Simulation summary

r2SCAN, averaged at 300 K run on MgGa2Ge2O8 (Cmce, no. 64) finished: mean hole mass = 2.48 mₑ
r2SCAN, averaged at 300 K run on Mg4O3(CN2) (R-3m, no. 166) finished: mean hole mass = 2.74 mₑ
a calculation of effective masses (r2SCAN on HSE06+D3's structure, without spin-orbit coupling) run on Zn3Se2Br2 (Pmc21, no. 26) finished: mean hole mass = 0.69 mₑ, density-of-states mass of the electrons = 0.21 mₑ, electron mass in the lightest direction = 0.19 mₑ, electron mass in the heaviest direction = 0.28 mₑ, electrons' distance to the next band at their edge = 0.92 eV, density-of-states mass of the holes = 1.36 mₑ
a calculation of effective masses (r2SCAN on HSE06's structure, without spin-orbit coupling) run on TlSbS2 (P21/m, no. 11) finished: mean hole mass = 0.678 mₑ, density-of-states mass of the electrons = 0.444 mₑ, electron mass in the lightest direction = 0.169 mₑ, electron mass in the heaviest direction = 0.86 mₑ, electrons' distance to the next band at their edge = 0.53 eV, density-of-states mass of the holes = 1.041 mₑ
r2SCAN+rVV10, averaged at 300 K run on ScOI (P4/nmm, no. 129) finished: mean hole mass = 0.58 mₑ
r2SCAN+rVV10, averaged at 300 K run on 1T-GeI2 finished: mean hole mass = 1.09 mₑ
a calculation of effective masses (r2SCAN on HSE06's structure, without spin-orbit coupling) run on KCuZrSe3 (Cmmm) finished: mean hole mass = 0.50 mₑ, density-of-states mass of the electrons = 0.79 mₑ, electron mass in the lightest direction = 0.27 mₑ, electron mass in the heaviest direction = 5.02 mₑ, electrons' distance to the next band at their edge = 0.37 eV, density-of-states mass of the holes = 1.56 mₑ
r2SCAN+rVV10, averaged at 300 K run on SrPb3GeSe5 (R3m, no. 160) finished: mean hole mass = 0.32 mₑ